First-principles data

Compound & Symmetry & System & Functional & Remark & Result & expt. \\
\hline
ordered InTe$_{0.5}$Se$_{0.25}$S$_{0.25}$ & No. 6 & - & MACE-MPA-0 (machine-learned potential) & - & formation energy per atom -0.37 eV atom⁻¹ & - \\
CaMgAsBr & No. 25 & 2 GPa & PET-OMAD-S (machine-learned potential) & - & cell volume per atom 23.4 Å3/atom & - \\
ScInZn$_{2}$Al$_{2}$O$_{8}$ & No. 6 & 3 GPa & PET-OMat-S (machine-learned potential) & - & cell volume per atom 11.2 Å3/atom & - \\
Li2VNbO6 & R-3 & on the lattice of Li2TaNbO6 & DFT (r2SCAN) & - & shear modulus (VRH average) 93.62 GPa; E$_{VRH}$ 218.3 GPa; elastic modulus C$_{11}$ 220.5 GPa; elastic modulus C$_{12}$ 17.10 GPa; elastic modulus C$_{13}$ 66.99 GPa & - \\
Ti$_{3}$NbSi$_{2}$Ge$_{2}$ & No. 47 & - & DFT (PBEsol) & - & N(E) within ~0.2 eV of E$_{F}$ 0.612 states/eV per atom & - \\
half-Heusler DyPtBi & - & -2.25% equibiaxial strain in (001) & PET-OMat-S (machine-learned potential) & - & cell volume per atom 24.9 Å3/atom & - \\
Li$_{2}$AsBiO$_{6}$ & No. 146 & - & r2SCAN+rVV10 & - & conduction-band effective mass 0.51 m0 & - \\
Pt3Cu & Pmmm & +2.4% uniaxial strain along [001] & MACE-MPA-0 (machine-learned potential) & - & cell volume per atom 14.9 Å3/atom & - \\
wurtzite BP & No. 186 & - & GLLB-SC & - & reciprocal of the direction-averaged inverse hole effective mass 0.366 m0 & - \\
wurtzite CuBr & - & - & DFT (PBE) & - & density 5.070 g/cc; nearest-neighbor distance averaged over all atoms 2.476 Å; unit-cell edge length a 4.040 Å; unit cell dimension c 6.648 Å; ⟨d⟩ from the Br site to its 4 NNs 2.480 Å & a = 4.06 Å (hP4); CuBr (γ, F-43m): density 5.137 g/cm³ (289 K, pycnometry) \\
fcc Cu & - & - & DFT (PBE) & - & unit-cell edge length a 3.641 Å; density 8.747 g/cc; nearest-neighbor distance averaged over all atoms 2.574 Å; shortest bond length from Cu to its first coordination sphere 2.574 Å; longest Cu–X distance (X = first-shell neighbor) 2.574 Å & a = 3.61 Å (cubic), density 8.96 g/cm³ (fc cubic, 293 K) \\
GeSb$_{2}$Se$_{2}$Te$_{2}$ & - & 2D form, +3.6% in-plane biaxial strain & HSEsol & doubtful & E$_{vac}$ − E$_{CBM}$ 4.43 eV & - \\